Within HSE06 hybrid DFT, B replacing Si at the Σ5 (210)/[001] symmetric tilt GB in diamond-cubic Si (charge 0, GB area of 0.99 nm² per solute atom) (remark: not checked against measurements; a carrier is delocalized, so it depends on the cell's size) is found to have a segregation energy from a substitutional site in bulk Si (negative if bound) (most stable site) of -0.16 eV.